## cubic boron monophosphide (BP) in F-43m, copper interstitial at the P-core 30-degree Shockley partial, Burgers vector 1/6⟨112⟩, line along ⟨110⟩, glide plane (111), core structure: glide set, with its core atoms paired along the line, one defect per 12.8 Å of line
r2SCAN meta-GGA results
d_min(Cu–X) in bulk, X = any neighboring atom, charge state +1: 2.05 angstrom
Löwdin atomic charge on Cu in the bulk (q = +1): 1.04 e

## cubic gallium monophosphide (GaP) in F-43m, copper interstitial at the P-core Lomer edge dislocation, Burgers vector 1/2⟨110⟩, line along ⟨110⟩, glide plane (001), core structure: 5/7 ring, one defect per 15.4 Å of line
r2SCAN meta-GGA results
remark: the crystal between the cell's cores is strongly sheared
d_min(Cu–X) in bulk, X = any neighboring atom, charge state +1: 2.39 angstrom
Löwdin atomic charge on Cu in the bulk (q = +1): 0.88 e